First-principles data

r2SCAN, for the best-conducting or the mean polarisation run on Sn4MnTi (P6222) finished: lowest plasmon energy for the most conductive or the average polarisation = 14.81 eV
Boltzmann equation in r2SCAN+U+rVV10 run on O1-NiO2 finished: coherence fraction κC/κL at 300 K (r2SCAN+U, BTE) = 0.06 %, lowest directional κL at 300 K (r2SCAN+U, phonon BTE) = 5.38 W/mK, κ_lat anisotropy ratio (max/min) at 300 K from BTE calculations using r2SCAN with a Hubbard U correction = 77.41, average phonon linewidth-to-frequency ratio at 300 K from the Boltzmann transport equation with r2SCAN+U = 0.17 %, orientation-averaged phonon thermal conductivity at 300 K calculated with vdW-corrected r²SCAN+U = 279.42 W/mK
G0W0 from r2SCAN run on V2Ca2O7 (P-1) finished: calculated direct bandgap Eg,dir (G0W0 with SOC) = 5.21 eV, calculated difference between the direct and fundamental band gaps (G0W0+SOC) = 0.04 eV
r2SCAN run on InSc2S (R-3m) finished: twice the first moment of the Eliashberg function α²F(ω) = 144.4 meV², logarithmic moment ω_log of the Eliashberg spectral function at the r2SCAN level, after any spin-orbit correction = 14.3 meV